Simulation summary

crystal; space group; system; method; remark; γ_surf [J/m²]
cubic Mn1 Mo3; #225; (311) face; DFT-r2SCAN; -; 2.7
orthorhombic Na4 O4 Pb1; #63; (110) face; DFT-r2SCAN; -; 0.5
MgCu2-type ScNi2; -; (331) face, nonmagnetic calculation; DFT-r2SCAN; -; 2.1
tetragonal Nb2 Tc1; #139; (211) face; DFT-r2SCAN; -; 3.1
monoclinic Nb1 S6 V1; #6; (10-2) face; r2SCAN+rVV10; may be polar; 0.3
tetragonal Ba2 Sb1; #139; (100) face; r2SCAN+rVV10; -; 0.6
orthorhombic B2 Co1 Ta2; #71; (103) face; DFT-r2SCAN; -; 3.5
tetragonal Mn1 N1 Nb1; #129; (001) face; DFT-PBEsol; -; 1.2